Simulation summary

Formula	Case	Functional	Remark	Net Rh growth per cycle (200 °C) [atoms/nm²]	Net Rh growth per cycle (300 °C) [atoms/nm²]
three-reactant thermal ALD of rhodium on the Rh(211) facet, with a Rh(CH₂CHCH₂)(CO)₂ dose, then an O₂ dose, then a H₂ dose	doses: 10 Pa for 2 s then 100 Pa for 10 s then 100 Pa for 10 s, with 5 s purges	a mean-field microkinetic model on RPBE//rev-vdW-DF2 (worse than guessing on published processes)	this model missed its lab check; every site acts as a step edge in the model; the precursor already loosens a ligand as it lands; the model has no sink for the precursor's carbon, so any that stays limits growth; saturation is unsure, as dense layers rebuild the surface; self-limited growth	14	15